harmonic transition-state theory on optB88-vdW//rev-vdW-DF2 run on reaction Mo(NH2)Cp2* → MoCp2(NH)* + H* on Mo/N-terminated β-Mo2N(001) (remark: the same calculation in rev-vdW-DF2 missed its lab check on barriers; the program warned about an electronic state) finished: 300 °C reverse rate constant per site at unit coverages, log10(k/s⁻¹) = 1.9
harmonic transition-state theory on r2SCAN+rVV10//rev-vdW-DF2 run on reaction TiCpCl2* + Al(CH3)2Cl2* → Ti(CH3)CpCl2* + Al(CH3)Cl2* on Al-terminated Al3Ti(110) (remark: the same calculation in rev-vdW-DF2 missed its lab check on barriers; only an estimate, as no saddle converged; further bonds break past the saddle) finished: 300 °C reverse rate constant per site at unit coverages, log10(k/s⁻¹) = -2.3